| compound | space group | system | functional | result | experiment |
|---|---|---|---|---|---|
| Ge7Si5 | Cm | +4.5% shear strain between [001] and [010] | PBEsol | mean nearest-neighbour distance 2.387 Å; shortest Ge nearest-neighbour distance 2.386 Å; largest Ge–ligand distance in the first coordination shell 2.466 Å | - |
| beta-tin elemental silicon | - | -1.2% uniaxial strain parallel to [110] | PBEsol | unit-cell parameter a 4.740 Å; c 2.656 Å; ρ 3.126 g/cc; mean nearest-neighbour distance 2.461 Å; shortest Si nearest-neighbour distance 2.461 Å; largest Si–ligand distance in the first coordination shell 2.656 Å | unstrained Si (phase not stated): density = 2.33 g/cm³ (77 K) |